Simulation summary

formula, case, functional, remark, "Zn 2p3/2 core-level binding energy (CLBE, from the surface's pre-adsorption vacuum level, aligned to one measured peak) [eV]"
"fluorinated wurtzite ZnO(10-10) slab, 11.9 F per nm²", "surface Zn atom (bonded to 2 O and F, and to Cl of the adsorbate; 1.2 Å below the adsorbate-free surface's top heavy atom) beside reacted SiMe3Cl (split into C3H9Si (on F) and Cl (on Zn)), areal coverage of 0.75 per square nanometer", PBEsol ΔSCF on r2SCAN+rVV10 geometries, "its lab check passed, but had no case like this; the surface is metastable, as it has a lower form; its calibration, in a metal, may not carry over; other products may be lower", 1027.95